First-principles data

According to rev-vdW-DF2, cyclo[C(CHCH)CHCHCHCH]* + * → cyclo[C(CHC)CHCHCHCH]* + H* over Ru(10-11) (remark: this method missed its lab check) has an activation energy (E_a) relative to the adsorbed reactant state of 0.40 eV.